{"compound": "IrO3Sr2", "system": "film with its surfaces parallel to the (100) planes, about 7 Å thick (on the ordered crystal's own axes)", "method": "optB88-vdW", "DOS near E_F (about ±0.2 eV) [states/eV per atom]": 0.333}
{"compound": "BaNPt", "space_group": "P4_2/mmc", "system": "Au-on-Pt substitution, 1 in 8", "method": "PBEsol", "DOS near E_F (about ±0.4 eV) [states/eV per atom]": 0.330}
{"compound": "BiC2GeHf4", "space_group": "P-6m2", "method": "r2SCAN", "DOS near E_F (about ±0.2 eV) [states/eV per atom]": 0.404}
{"compound": "Cu2PdSn4", "space_group": "R-3m", "method": "MACE-MPA-0 (machine-learned potential)", "lowest ω_opt(Γ) (< 0 if imaginary) [1/cm]": 49.49}